PdP₂ (palladium diphosphide) (space group C2/c)
functional: r²SCAN
ρ: 5.47 g/cm³
energy relative to competing phases: 47 meV atom⁻¹
crystal binding energy relative to isolated atoms: 4.07 eV/atom
experiment: PdP2 (monoclinic, C2/c): density = 5.631 g/cm³ (single crystal, X-ray density, single-crystal X-ray diffraction)

Na2PdSe2 (space group Immm)
functional: r²SCAN
ρ: 4.62 g/cm³
energy relative to competing phases: 14 meV atom⁻¹
crystal binding energy relative to isolated atoms: 3.20 eV/atom